First-principles data

fcc titanium(110), 14.3-Å-thick slab / GGA-PBEsol / mean NN distance 2.791 Å / distance between the top and bottom atomic planes of the slab 12.65 Å / shortest interatomic distance d$_{min}$ 2.730 Å
Hg$_2$Cd$_2$Cl$_3$I$_5$ (Pmm2, orthorhombic), aluminum on the mercury site (Al$_{\mathrm{Hg}}$) (next to 4 I), 1 out of 4 / PBE+D3(BJ) / cell length a 4.322 Å / b 4.542 Å / unit cell dimension c 21.62 Å / doped-site bond distance d$_{avg}$, averaged over the 4 nearest neighbours 2.556 Å / relative change in volume per atom -0.050 %
CoMn(110) (Pm-3m, cubic), 4.0-Å-thick slab / optB86b-vdW / density of states within about 0.2 eV of the Fermi energy 1.601 states/eV per atom / degree of spin polarisation around E$_F$ 42.61 % / maximum local spin moment 2.913 μB
1T-platinum(IV) selenide (P-3m1, trigonal), isolated sheet, thickness of 2 layers / GGA-PBE / E$_{vac}$ − E$_{VBM}$ 4.71 eV